Computed values

With RPA@r2SCAN, we obtain for SnSi4C5 (P3m1) a ΔE_f of -0.04 eV atom⁻¹. With r2SCAN+SOC, we obtain for ZnAu₃Y₄ (P4/mmm, #123) a density of states N(E) averaged over approximately E_F ± 0.2 eV of 0.542 states/eV per atom. Calculations on Y2Pd3ZnSi4 (P-4m2) with GGA-PBEsol yield a cell length a of 4.068 angstrom, a c lattice constant of 10.11 angstrom, a density of 6.699 g/cm^3 and an average nearest-neighbor distance ⟨d_NN⟩ of 2.539 angstrom. With r2SCAN meta-GGA, we obtain for Ag₂MgF₈ (I422, #97) (remark: doubtful: two programs disagree under PBEsol) a calculated band gap E_g of 1.41 eV. With r2SCAN+rVV10, we obtain for CS2 (P42/mnm) a calculated band gap E_g of 3.09 eV. Calculations on Hf2TiS4Se2 (Cm) (+1% biaxial strain in the (001) plane) with r2SCAN meta-GGA yield a calculated minimum direct energy gap of 0.638 eV. With GW (G0W0 from HSE06), we obtain for Mg₃Al₃Si₂TaO₁₄ (P321, #150) a calculated band gap E_g of 7.54 eV. Calculations on SiC₂N₄ (Pn-3m, #224) (+1.2% (111) biaxial strain) with HSE06 hybrid DFT yield a calculated minimum direct energy gap of 5.582 eV, a median ħω of optical transitions of 7.964 eV, a strain-induced change in total energy of 0.100 meV per atom and a half-trace of the in-plane stress tensor (compression negative) of -0.010 GPa.